- Ca3La5 [P4/mmm, no. 123]: r2SCAN meta-GGA formation energy 0.00 eV atom⁻¹
- Ir5PdAl6 [Cmmm, no. 65]: r2SCAN meta-GGA absorption cross section per unit volume of a small sphere in water from 400 to 700 nm 18 μm²/μm³, absorption cross section per unit volume of a small sphere in water from 700 to 1350 nm 6.8 μm²/μm³
- BaCdGe [P63/mmc, no. 194]: r2SCAN meta-GGA reflectivity (450 nm) 38 %, reflectivity (550 nm) 44 %, reflectivity (633 nm) 50 %, reflectivity (650 nm) 51 %
- ScZr6Co2 [Immm, no. 71]: r2SCAN meta-GGA unscreened Drude plasma frequency ħω_p 1.74 eV, lowest volume plasmon energy Ep 16.12 eV, localized surface plasmon resonance quality factor −ε1/ε2 at 633 nm 0.09, solar absorptance αs (opaque) 39 %, visible light transmission (VLT) through a 10 nm film 20 %, hyperbolic spectral bandwidth Δ(ħω) 0.00 eV
- HfTa2Ru3 [Cmmm, no. 65]: r2SCAN meta-GGA DOS at EF with SOC 0.81 per eV per atom, spin-orbit-corrected cohesive energy E_coh 7.07 eV atom⁻¹
- TiFe4Au [F-43m, no. 216]: r2SCAN + SOC orbital moment μL of Ti for spins parallel to the a axis -0.038 μ_B, orbital moment μL of Fe for spins parallel to the a axis 0.038 μ_B, orbital moment μL of Au for spins parallel to the a axis 0.052 μ_B
- Mg2AuAl3 [P63/mmc, no. 194]: r2SCAN meta-GGA unscreened Drude plasma frequency ħω_p 5.08 eV, lowest principal unscreened plasma frequency 3.79 eV, lowest volume plasmon energy Ep 13.49 eV, localized surface plasmon resonance quality factor −ε1/ε2 at 633 nm 0.48, solar absorptance αs (opaque) 27 %, visible light transmission (VLT) through a 10 nm film 13 %
- UVCl6 [C2/m, no. 12]: r2SCAN+U+rVV10 barycentre of the filled part of the Cl 3p band referenced to the valence band edge Ev -3.31 eV
- Ba3In2O4S2 [I4/mmm]: r2SCAN meta-GGA incompressibility 74 GPa
- Ag6SnTe4 [Fmm2, no. 42]: r2SCAN+rVV10 stiffness matrix element C11 58.1 GPa, stiffness matrix element C12 41.4 GPa, stiffness matrix element C13 43.0 GPa, stiffness matrix element C22 67.8 GPa, stiffness matrix element C23 47.7 GPa, stiffness matrix element C33 81.5 GPa
- BaAg12 [I4/mmm, no. 139]: r2SCAN meta-GGA formation energy -0.06 eV atom⁻¹
- CsPaSe2 [P21/m, no. 11]: r2SCAN+rVV10 Cs 5p PDOS per atom integrated over occupied states 5.9, occupied Cs 5p band centre relative to EF -10.81 eV, Pa 6d PDOS per atom integrated over occupied states 2.5, Pa 5f PDOS per atom integrated over occupied states 1.8, occupied Pa 5f band centre relative to EF -1.19 eV, Se 4p PDOS per atom integrated over occupied states 4.6